Calculated properties

We ran DFT (r2SCAN) on hexagonal Ni$_{3}$InGa$_{2}$ in P6/mmm and found that its average net Bader charge per Ni atom is -0.37 e, its average net Bader charge per In atom is 0.54 e and its average net Bader charge per Ga atom is 0.28 e.

We ran DFT (r2SCAN) on monoclinic Ti$_{3}$Co$_{5}$P$_{4}$ in Pm and found that its average net Bader charge per Ti atom is 1.46 e, its average net Bader charge per Co atom is -0.03 e and its average net Bader charge per P atom is -1.07 e.

We ran DFT (r2SCAN) on tetragonal Mn$_{2}$CuGa$_{4}$ in I4/mmm and found that its average net Bader charge per Mn atom is 0.32 e, its average net Bader charge per Cu atom is -0.19 e and its average net Bader charge per Ga atom is -0.12 e.

We ran DFT (r2SCAN) on tetragonal ZrRu$_{2}$RhB in P4/mmm and found that its average net Bader charge per Zr atom is 1.80 e, its average net Bader charge per Ru atom is -0.48 e, its average net Bader charge per Rh atom is -0.66 e and its average net Bader charge per B atom is -0.18 e.

We ran r2SCAN+rVV10 on triclinic C$_{7}$H$_{16}$ClN$_{3}$SSn in P$\bar{1}$ and found that its average net Bader charge per N atom is -1.02 e, its average net Bader charge per H atom is 0.07 e, its average net Bader charge per Sn atom is 1.77 e, its average net Bader charge per C atom is 0.17 e, its average net Bader charge per S atom is -0.38 e and its average net Bader charge per Cl atom is -0.71 e.

When NaLi2AcAs2 in P-3m1 is calculated with DFT (r2SCAN), the average net Bader charge per Na atom is 0.79 e, the average net Bader charge per Li atom is 0.86 e, the average net Bader charge per Ac atom is 1.81 e and the average net Bader charge per As atom is -2.16 e.

When monoclinic C$_{10}$H$_{14}$F$_{3}$NO$_{3}$S in P2$_{1}$ is calculated with r2SCAN+rVV10, the average net Bader charge per C atom is 0.41 e, the average net Bader charge per H atom is 0.09 e, the average net Bader charge per O atom is -1.23 e, the average net Bader charge per N atom is -1.33 e, the average net Bader charge per S atom is 1.75 e and the average net Bader charge per F atom is -0.68 e.

We ran r2SCAN+rVV10 on C9H12ClCuN5O6 in P-1 and found that its average net Bader charge per Cu atom is 1.24 e, its average net Bader charge per C atom is 0.32 e, its average net Bader charge per O atom is -0.91 e, its average net Bader charge per N atom is -0.49 e, its average net Bader charge per H atom is 0.33 e and its average net Bader charge per Cl atom is -0.24 e.

We ran DFT (r2SCAN) on Ti2SbP in R3m and found that its average net Bader charge per Ti atom is 1.38 e, its average net Bader charge per Sb atom is -1.03 e and its average net Bader charge per P atom is -1.74 e.

We ran r2SCAN+rVV10 on triclinic C$_{15}$H$_{13}$Cl$_{2}$NOS in P$\bar{1}$ and found that its average net Bader charge per C atom is 0.12 e, its average net Bader charge per H atom is 0.05 e, its average net Bader charge per O atom is -1.19 e, its average net Bader charge per N atom is -1.28 e, its average net Bader charge per S atom is 0.38 e and its average net Bader charge per Cl atom is -0.19 e.

We ran r2SCAN+rVV10 on monoclinic RbAg$_{2}$BrCl$_{2}$ in P2$_{1}$/m and found that its average net Bader charge per Rb atom is 0.87 e, its average net Bader charge per Ag atom is 0.47 e, its average net Bader charge per Br atom is -0.49 e and its average net Bader charge per Cl atom is -0.66 e.

We ran r2SCAN+rVV10 on monoclinic Cs$_{2}$Cu$_{2}$MgBr$_{6}$ in C2/m and found that its average net Bader charge per Cs atom is 0.86 e, its average net Bader charge per Cu atom is 0.49 e, its average net Bader charge per Mg atom is 1.71 e and its average net Bader charge per Br atom is -0.73 e.

We ran r2SCAN+rVV10 on orthorhombic Zr$_{2}$Sb$_{2}$S$_{7}$ in Imm2 and found that its average net Bader charge per Zr atom is 2.12 e, its average net Bader charge per Sb atom is 1.22 e and its average net Bader charge per S atom is -0.95 e.

When rhombohedral Ni$_{3}$PtSe$_{8}$ in R$\bar{3}$m is calculated with r2SCAN+rVV10, the average net Bader charge per Ni atom is 0.51 e, the average net Bader charge per Pt atom is 0.17 e and the average net Bader charge per Se atom is -0.21 e.

When orthorhombic V$_{6}$Mn$_{5}$Ru in Immm is calculated with DFT (r2SCAN), the average net Bader charge per V atom is 0.68 e, the average net Bader charge per Mn atom is -0.51 e and the average net Bader charge per Ru atom is -1.56 e.

We ran r2SCAN+rVV10 on TlOsOCl4 in C2/m and found that its average net Bader charge per Tl atom is 0.79 e, its average net Bader charge per Os atom is 1.95 e, its average net Bader charge per O atom is -0.91 e and its average net Bader charge per Cl atom is -0.46 e.